Computed values

Compound & Method & Result \\
\hline
Pt-doped Mo(111) (one substitutional Pt in the topmost layer) & rev-vdW-DF2 & height of the platinum atom over the uppermost atoms of the pristine surface 0.04 Å; off-site displacement of Pt 0.04 Å; distance from the platinum atom to its nearest molybdenum neighbor 2.55 Å; Pt Bader charge -0.97 e; maximum relaxation distance of any host atom 0.06 Å \\
Rh(110) slab with a single Pt-for-Rh substitution at 1.2 Å depth & rev-vdW-DF2 & height of the platinum atom over the uppermost atoms of the pristine surface -1.16 Å; off-site displacement of Pt 0.04 Å; distance from the platinum atom to its nearest rhodium neighbor 2.64 Å; Pt Bader charge -0.26 e; maximum relaxation distance of any host atom 0.04 Å \\
Pt-doped stepped Ru(10-15) (one dopant atom on the Ru site 3.9 Å below the surface) & rev-vdW-DF2 & height of the platinum atom over the uppermost atoms of the pristine surface -3.87 Å; off-site displacement of Pt 0.01 Å; distance from the platinum atom to its nearest ruthenium neighbor 2.67 Å; Pt Bader charge -0.48 e; maximum relaxation distance of any host atom 0.06 Å \\